Simulation summary

Crystal & Symmetry & Case & Functional & Result \\
\hline
NaGaBr₄ & Pnma & (011) facet, terminated by Br over Br and Br & r²SCAN+rVV10 & surface relaxation Δz of the outer Br atoms (relative to the slab center, outward positive) -0.16 Å \\
CdBeS₂ & Pna2₁ & N-on-S substitution (NS), 4a position (0.05, 0.6, 0.66), optimal growth conditions for forming this defect & r²SCAN with HSE06 band edges & formation energy for E_F in the middle of the band gap 1.91 eV \\